[PBEsol+DMFT] SrPdFeP₂ (F222, orthorhombic): computed band gap = 0.00 eV
[DFT-HSE06] IrN2 (P21/c), +1% uniaxial strain along [010], other dimensions held: computed band gap = 1.10 eV
[DFT-r2SCAN] Mo₃Pt₄Co (Cmm2, orthorhombic), lattice parameters set to Mo₃Ru₄Co values: computed band gap = 0.00 eV
[vdW-DF-C09] Bi2Sb2Se3 (R-3m): computed band gap = 0.00 eV
[DFT-HSE06] Ba6Bi3N2 (I4/mmm), -1% uniaxial strain along [110] (remark: doubtful: it relaxed to a cell whose proportions differ from the given one's by over 8%): computed band gap = 0.00 eV
[LAK] ordered BaMg₀.₅Zn₀.₅As₂ (I4̄m2, tetragonal): computed band gap = 0.00 eV
[DFT-HSE06] Ba₂LaNbO₆ (C2/m, monoclinic), +3% [010] uniaxial strain: computed band gap = 4.59 eV
[r2SCAN+D3(BJ)] SiCl3 (R-3), -2.4% biaxial strain in the (0001) plane, other dimensions held: computed band gap = 5.47 eV
[r2SCANh] Ac2SiI2 (P-3m1), +1% biaxial strain in the (0001) plane: computed band gap = 0.98 eV
[DSH] ZnGaNO (Pca2₁, orthorhombic), +3% [100] uniaxial strain: computed band gap = 3.02 eV
[DFT-r2SCAN] CrHfF6 (I4/mmm), spins alternating (001) planes (remark: doubtful): computed band gap = 0.91 eV
[DFT-r2SCAN] TiNb₂TaC₄ (P2/m, monoclinic), lattice parameters set to TiW₂TaC₄ values: computed band gap = 0.00 eV